First-principles data

Calculations on MoPt2-type WPt2 (r2SCAN structure, axes a < b < c) with HSE06 + Boltzmann transport with a constant mean free path (remark: the same calculation in r2SCAN missed its lab check; so anisotropic that a polycrystal's value can lie far from the mean) yield a normal Hall coefficient at 295 K (low field along a, negative for n-type conduction) of 1.98 ×10⁻¹⁰ m³/C, an initial slope dρ_H/dB of the ordinary Hall resistivity for B ∥ b at 295 K (negative if electron-like) of 0.310 ×10⁻¹⁰ m³/C, a 295 K low-field ordinary Hall coefficient (B along c, electrons negative, holes positive) of 1.43 ×10⁻¹⁰ m³/C and an ordinary ⟨RH⟩ (295 K, B → 0, orientation average) of 1.24 ×10⁻¹⁰ m³/C.

Calculations on Na2CdSn (P6_3/mmc, No. 194) (r2SCAN structure) with r2SCAN + Boltzmann transport with a constant relaxation time (remark: this method missed its lab check on Hall coefficients for a constant mean free path; its Fermi surface is small, so slight doping could change this greatly; so anisotropic that a polycrystal's value can lie far from the mean) yield a normal Hall coefficient at 295 K (low field along a, negative for n-type conduction) of -389 ×10⁻¹⁰ m³/C, a 295 K low-field ordinary Hall coefficient (B along c, electrons negative, holes positive) of 645 ×10⁻¹⁰ m³/C and an ordinary ⟨RH⟩ (295 K, B → 0, orientation average) of -44.2 ×10⁻¹⁰ m³/C.

With r2SCAN with spin–orbit coupling + Boltzmann transport with a constant relaxation time, we obtain for Pt5P2 (C2/c) (r2SCAN structure, axes b < c < a) (remark: the same calculation in r2SCAN missed its lab check on Hall coefficients for a constant mean free path; a component's sign depends on the scattering that is assumed) an ordinary ⟨RH⟩ (295 K, B → 0, orientation average) of 3.41 ×10⁻¹⁰ m³/C.

Calculations on Pd5ZnSe (P4/mmm, No. 123) (r2SCAN structure) with HSE06 + Boltzmann transport with a constant mean free path (remark: the same calculation in r2SCAN missed its lab check; a component's sign depends on the scattering that is assumed) yield a normal Hall coefficient at 295 K (low field along a, negative for n-type conduction) of 9.79 ×10⁻¹⁰ m³/C, a 295 K low-field ordinary Hall coefficient (B along c, electrons negative, holes positive) of -1.47 ×10⁻¹⁰ m³/C and an ordinary ⟨RH⟩ (295 K, B → 0, orientation average) of 6.04 ×10⁻¹⁰ m³/C.

Calculations on SrPtIn (Pnma) (r2SCAN structure, axes b < a < c) with HSE06 + Boltzmann transport with a constant relaxation time (remark: the same calculation in r2SCAN missed its lab check on Hall coefficients for a constant mean free path; so anisotropic that a polycrystal's value can lie far from the mean) yield a normal Hall coefficient at 295 K (low field along a, negative for n-type conduction) of 5.18 ×10⁻¹⁰ m³/C, an initial slope dρ_H/dB of the ordinary Hall resistivity for B ∥ b at 295 K (negative if electron-like) of -0.544 ×10⁻¹⁰ m³/C, a 295 K low-field ordinary Hall coefficient (B along c, electrons negative, holes positive) of 2.42 ×10⁻¹⁰ m³/C and an ordinary ⟨RH⟩ (295 K, B → 0, orientation average) of 2.35 ×10⁻¹⁰ m³/C.

With r2SCAN + Boltzmann transport with a constant mean free path, we obtain for Ni2TaGa (Fm-3m) (r2SCAN structure) (remark: this method missed its lab check; the lattice has imaginary phonons at 295 K in one or more functionals) an ordinary low-field Hall coefficient RH at 295 K (negative for electrons) of 2.87 ×10⁻¹⁰ m³/C.

With PBEsol + Boltzmann transport with a constant mean free path, we obtain for LaNi9Si2 (I41/amd) (r2SCAN structure) (remark: the same calculation in r2SCAN missed its lab check; so anisotropic that a polycrystal's value can lie far from the mean) a normal Hall coefficient at 295 K (low field along a, negative for n-type conduction) of 0.874 ×10⁻¹⁰ m³/C, a 295 K low-field ordinary Hall coefficient (B along c, electrons negative, holes positive) of -2.76 ×10⁻¹⁰ m³/C and an ordinary ⟨RH⟩ (295 K, B → 0, orientation average) of -0.337 ×10⁻¹⁰ m³/C.

With PBEsol + Boltzmann transport with electron-phonon scattering, we obtain for L21 Rh2CuSn (remark: the same calculation in r2SCAN missed its lab check on Hall coefficients for a constant mean free path) an ordinary low-field Hall coefficient RH at 295 K (negative for electrons) of 3.20 ×10⁻¹⁰ m³/C and a μ_Hall (T = 295 K, e-ph scattering only) of 67 cm² V⁻¹ s⁻¹.

With LAK + Boltzmann transport with a constant mean free path, we obtain for BaSi (Cmcm, No. 63) (r2SCAN structure, axes c < a < b) (remark: the same calculation in r2SCAN missed its lab check; the mean Hall coefficient's sign depends on the scattering that is assumed; so anisotropic that a polycrystal's value can lie far from the mean) a normal Hall coefficient at 295 K (low field along a, negative for n-type conduction) of -50.6 ×10⁻¹⁰ m³/C, an initial slope dρ_H/dB of the ordinary Hall resistivity for B ∥ b at 295 K (negative if electron-like) of 108 ×10⁻¹⁰ m³/C, a 295 K low-field ordinary Hall coefficient (B along c, electrons negative, holes positive) of -68.7 ×10⁻¹⁰ m³/C and an ordinary ⟨RH⟩ (295 K, B → 0, orientation average) of -3.86 ×10⁻¹⁰ m³/C.

Calculations on beta-W-type Nb3In (r2SCAN structure) with r2SCAN with spin–orbit coupling + Boltzmann transport with a constant mean free path (remark: the same calculation in r2SCAN missed its lab check; the lattice has imaginary phonons at 295 K in one or more functionals; the mean Hall coefficient's sign depends on the scattering that is assumed) yield an ordinary low-field Hall coefficient RH at 295 K (negative for electrons) of -0.667 ×10⁻¹⁰ m³/C.

With HSE06 + Boltzmann transport with a constant mean free path, we obtain for L21 Ni2HfAl (r2SCAN structure) (remark: the same calculation in r2SCAN missed its lab check; the mean Hall coefficient's sign depends on the scattering that is assumed) an ordinary low-field Hall coefficient RH at 295 K (negative for electrons) of 0.073 ×10⁻¹⁰ m³/C.

With PBEsol + Boltzmann transport with a constant relaxation time, we obtain for Lu5NiPb3 (P6_3/mcm, No. 193) (r2SCAN structure) (remark: the same calculation in r2SCAN missed its lab check on Hall coefficients for a constant mean free path) a normal Hall coefficient at 295 K (low field along a, negative for n-type conduction) of -5.95 ×10⁻¹⁰ m³/C, a 295 K low-field ordinary Hall coefficient (B along c, electrons negative, holes positive) of -5.72 ×10⁻¹⁰ m³/C and an ordinary ⟨RH⟩ (295 K, B → 0, orientation average) of -5.88 ×10⁻¹⁰ m³/C.

With LAK + Boltzmann transport with a constant mean free path, we obtain for 6H-CaAlSi (r2SCAN structure) (remark: the same calculation in r2SCAN missed its lab check; the mean Hall coefficient's sign depends on the scattering that is assumed; so anisotropic that a polycrystal's value can lie far from the mean) a normal Hall coefficient at 295 K (low field along a, negative for n-type conduction) of 0.191 ×10⁻¹⁰ m³/C, a 295 K low-field ordinary Hall coefficient (B along c, electrons negative, holes positive) of -2.16 ×10⁻¹⁰ m³/C and an ordinary ⟨RH⟩ (295 K, B → 0, orientation average) of -0.593 ×10⁻¹⁰ m³/C.

Calculations on LuNi2Si2 (I4/mmm, No. 139) (r2SCAN structure) with r2SCAN + Boltzmann transport with a constant relaxation time (remark: this method missed its lab check on Hall coefficients for a constant mean free path) yield a normal Hall coefficient at 295 K (low field along a, negative for n-type conduction) of 1.16 ×10⁻¹⁰ m³/C, a 295 K low-field ordinary Hall coefficient (B along c, electrons negative, holes positive) of -1.37 ×10⁻¹⁰ m³/C and an ordinary ⟨RH⟩ (295 K, B → 0, orientation average) of 0.318 ×10⁻¹⁰ m³/C.

Calculations on BaSn5 (P6/mmm) (r2SCAN structure) with PBEsol + Boltzmann transport with a constant relaxation time (remark: the same calculation in r2SCAN missed its lab check on Hall coefficients for a constant mean free path; so anisotropic that a polycrystal's value can lie far from the mean) yield a normal Hall coefficient at 295 K (low field along a, negative for n-type conduction) of 1.70 ×10⁻¹⁰ m³/C, a 295 K low-field ordinary Hall coefficient (B along c, electrons negative, holes positive) of -0.760 ×10⁻¹⁰ m³/C and an ordinary ⟨RH⟩ (295 K, B → 0, orientation average) of 0.880 ×10⁻¹⁰ m³/C.

Calculations on Zr2Au (I4/mmm, No. 139) (r2SCAN structure) with r2SCAN + Boltzmann transport with a constant relaxation time (remark: this method missed its lab check on Hall coefficients for a constant mean free path; the lattice has imaginary phonons at 295 K in one or more functionals) yield a normal Hall coefficient at 295 K (low field along a, negative for n-type conduction) of 7.39 ×10⁻¹⁰ m³/C, a 295 K low-field ordinary Hall coefficient (B along c, electrons negative, holes positive) of 1.37 ×10⁻¹⁰ m³/C and an ordinary ⟨RH⟩ (295 K, B → 0, orientation average) of 5.38 ×10⁻¹⁰ m³/C.